{"compound": "2-atom W cluster on CH3-terminated Si(111), with one CH3 per top-layer Si atom", "system": "most stable configuration found, no reaction with the surface", "method": "HSE06+D3(BJ)//r2SCAN+rVV10", "remark": "the same calculation in r2SCAN+rVV10 missed its lab check", "per-atom atomisation energy of the adsorbed cluster into gas-phase atoms, leaving the clean slab [eV]": 2.08}
{"compound": "a 4-atom Ni cluster on α-cristobalite SiO2(101) with 4.9 F per nm²", "system": "lowest form found, unreacted with the surface", "method": "rev-vdW-DF2", "remark": "the same calculation in r2SCAN+rVV10 missed its lab check; the program warned about an electronic state", "per-atom atomisation energy of the adsorbed cluster into gas-phase atoms, leaving the clean slab [eV]": 2.46}